| Compound | Space group | Method | Result |
|---|---|---|---|
| monoclinic Ba5Nb2O9(O2) | C2/c, No. 15 | DFT-HSE06 | calculated least direct gap 4.23 eV; calculated band gap with spin-orbit coupling 4.22 eV |
| monoclinic ZrSi3S8 | P21, No. 4 | DFT-HSE06 | calculated least direct gap 2.20 eV; calculated band gap with spin-orbit coupling 2.18 eV |
| monoclinic InGaAl2O6 | C2/c, No. 15 | DFT-HSE06 | calculated least direct gap 3.54 eV |
| tetragonal Ca3CdO4 | P4/nmm, No. 129 | DFT-HSE06 | calculated least direct gap 2.52 eV; calculated band gap with spin-orbit coupling 2.01 eV |